Computed values

| compound | space group | system | functional | remark | result | measured |
|---|---|---|---|---|---|---|
| LaNi4Si | No. 65 | neutral missing lanthanum atom, 36-atom cell, from the pure elements | DFT (r2SCAN) | - | energy of formation 4.08 eV | - |
| N2SeZr2 | No. 194 | nitrogen-site germanium, 1 in 16 | hybrid DFT (HSE06) | - | computed width of the largest electronic gap close to E_F 0.421 eV; computed energy separation between the highest filled and lowest empty states 0.310 eV; total magnetization of the cell 1 Bohr magnetons; max. atomic spin moment m_s 0.201 Bohr magnetons | - |
| Rh2WO6 | P42/mnm | - | DFT (r2SCAN) | - | cell length a 4.619 Å; c-axis lattice parameter 9.094 Å; crystal density 8.313 g/cc; mean nearest-neighbor separation 1.939 Å; shortest interatomic contact 1.911 Å | - |
| C3A | No. 139 | (101) surface, 3.6 Å film | rigid-ion Morse (force field) | - | surface formation energy 1.21 J/m^2 | - |
| CdCo2F6 | No. 162 | cobalt-site gallium, 1 in 6 | DFT (r2SCAN) | - | total magnetization of the cell 14.07 Bohr magnetons; max. atomic spin moment m_s 2.615 Bohr magnetons | - |
| tungstic oxide | No. 129 | tungsten-site lutetium, 1 in 8 | PBEsol+SOC | doubtful: the moment doesn't fit the electron count, so bands are partly filled on this k-mesh | computed width of the largest electronic gap close to E_F 1.263 eV; computed energy separation between the highest filled and lowest empty states 0.000 eV | undoped WO3 (P21/c): band gap = 2.6 eV |
| IrPd5 | No. 187 | (11-20) surface, 6.8 Å film | vdW-DF3-opt2 | doubtful: it includes the strain energy of another functional's geometry | surface formation energy 2.11 J/m^2 | - |
| Nb4RuV | No. 123 | ruthenium-site palladium, 1 in 4 | PET-MAD-S 1.6 (machine-learned potential) | - | substitutional energy 0.46 eV | - |
| Al6Ge2Rh | No. 157 | neutral missing aluminum atom (11-fold site), 54-atom cell | DFT (r2SCAN) | - | average DOS within approximately ±0.4 eV of the Fermi level 0.212 states/eV per atom | - |
| NiPt2Y3 | - | thin (110)-oriented layer, about 12 Å thick ({110} on the underlying cubic axes), with Au for the outermost Pt | hybrid DFT (HSE06) | doubtful | average DOS within approximately ±0.2 eV of the Fermi level 0.464 states/eV per atom | - |
| Ca3In8Mg3 | No. 12 | neutral missing calcium atom (17-fold site), 28-atom cell, from the pure elements | DFT (r2SCAN) | - | energy of formation 1.97 eV | - |
| Rh2AsBi | P21/c | (100) surface, 7.6 Å film | MVS | - | average DOS within approximately ±0.2 eV of the Fermi level 0.635 states/eV per atom | - |